crystal  case  method  remark  log10 of the stability constant at 25 °C
the aqueous equilibrium [Ru(C2O4)2(H2O)2]⁻ + C2O4²⁻ ⇌ [Ru(C2O4)3]³⁻ + 2 H2O  ligand, in any protonation state: oxalate  PBE0-D3(BJ)/SMD//B3LYP-D4 with 12 explicit outer waters  the same calculation in ωB97M-V/SMD missed its lab check; the method's mean absolute error on like measurements is 3.3 log units  1.7
[Sn(C3H4N2)(H2O)3]²⁺ + C3H4N2 ⇌ [Sn(C3H4N2)2(H2O)2]²⁺ + H2O in water  ligand, in any protonation state: imidazole  r2SCAN-D4/SMD//B3LYP-D4 with no outer waters  the same calculation in ωB97M-V/SMD missed its lab check; the method's mean absolute error on like measurements is 10.1 log units  3.4